According to r2SCAN+rVV10, the ligand transfer F* + AlCl(CH3)2 → Cl* + AlF(CH3)2, which hands Cl to a top Zr atom (originally bonded to 6 F; already with 1 Cl in place of as many F) on (100) face of β-ZrF4 (A = 1.54 nm² per surface cell) has a Bader atomic charge of the reacting zirconium atom in the transition-state structure of 2.76 e, a Bader atomic charge of the reacting fluorine atom in the transition-state structure of -0.83 e, a Bader atomic charge of the reacting aluminum atom in the transition-state structure of 2.40 e and a Bader atomic charge of the reacting chlorine atom in the transition-state structure of -0.64 e.

At the r2SCAN+rVV10 level, the reaction O-Zr(NMe2)3* → O-ZrH(NMe2)2* + MeN=CH2 (β-hydride elimination; following O-H* + Zr(NMe2)4 → O-Zr(NMe2)3* + HNMe2; the grafted Zr is bonded to one O and one OH of the surface) on α-cristobalite SiO2(101) with 4.9 single silanols per nm² (1.63 nm² cell) shows a q_B(reacting Zr, TS) of 2.46 e, a q_B(reacting N, TS) of -1.31 e, a q_B(reacting C, TS) of 0.69 e and a q_B(reacting H, TS) of -0.50 e.

At the r2SCAN+rVV10 level, the reaction [C5H7O2]* + MoO2Cl2 → Cl* + [C5H7O2]MoO2Cl* at a full inhibitor layer of acetylacetone (enol) (bound by Hacac + OH* → C5H7O2* + H2O; 3.0 per nm²) on hydroxylated monoclinic ZrO2(-111) facet bearing 4.5 bridging OH groups per square nanometer (slab cell with a surface area of 1.33 nm²) (remark: an unconfirmed saddle) shows a QTAIM charge of the reacting Zr atom at the transition state of 2.65 e, a QTAIM charge of the reacting O atom at the transition state of -1.23 e, a QTAIM charge of the reacting Mo atom at the transition state of 2.62 e and a QTAIM charge of the reacting Cl atom at the transition state of -0.66 e.

At the r2SCAN+rVV10 level, the etch step (*N)2(*NH)Zr(NH2) + HF(g) → (*N)2(*NH)ZrF + NH3(g) (HF replacing NH2; Zr in place of the reacting Si atom; the site also has a dative bond to *NH) on β-Si3N4(0001) with a mixed termination of 6.0 NH2 nm⁻² and 6.0 NH nm⁻² (1.50 nm² slab model) (remark: the saddle covers only a later part of the step; the saddle may be that of another motion; charges from the smooth valence density) shows an AIM atomic charge of the reacting Zr at the TS geometry of 2.49 e, an AIM atomic charge of the reacting N at the TS geometry of -1.32 e, an AIM atomic charge of the reacting F at the TS geometry of -0.78 e and an AIM atomic charge of the reacting H at the TS geometry of 0.49 e.